First-principles data

CuIn₂Sn₂ intermetallic (Fmm2, no. 42) was studied in hybrid DFT (HSE06), where its theoretical electronic band gap equals 0.00 eV.
KSe₈ (potassium selenide) (I-4m2, no. 119) was studied in DFT (r2SCAN) (remark: doubtful: it relaxed to a cell whose proportions differ from the given one's by over 8%; without LO-TO splitting), where its top zone-centre optical mode equals 340 cm-1.
Within hybrid DFT (HSE06), ZrNbSi₂ (zirconium niobium silicide) (P2₁/m, no. 11) is found to have a theoretical electronic band gap of 0.00 eV.
CF₂GeLa₂N₄ (C2/m, no. 12) was studied in SCAN (remark: doubtful: it includes the strain energy of another functional's geometry), where its E_f equals -1.61 eV/atom.